Calculated properties

According to HSE06@PBE, MgZnSe₂ (P6₃mc) (pressurized to 4 GPa) has a calculated band gap of 3.05 eV.
At the r2SCAN meta-GGA level, CdTe (cadmium(II) telluride) shows a calculated band gap of 1.16 eV. Experiment gives it a band gap of 1.5 eV (zinc blende).
At the HSE06@PBE level, SnSi₇C₈ (Cm) (pressurized to 9 GPa) shows a calculated band gap of 2.50 eV.
At the DFT (PBE) level, IrCu₂ (P-3m1) ((0001) in-plane biaxial strain of -4.5%, no out-of-plane cell relaxation) shows a calculated band gap of 0.00 eV.
According to HSE06@PBE, Zn₃S₂Se (C222) (uniaxial strain ∥ [010]: -2.4%) has a calculated band gap of 2.01 eV.
According to HSE06@PBE, InAl2P3 (Pmm2) has a calculated band gap of 2.17 eV.
At the HSE06@PBE level, MgSnO₂ (P4mm) shows a calculated band gap of 2.23 eV.
At the DFT (PBE) level, Li₂ZrMoO₄ (P-6m2) (under biaxial strain of +3% in the (0001) plane) shows a calculated band gap of 0.00 eV.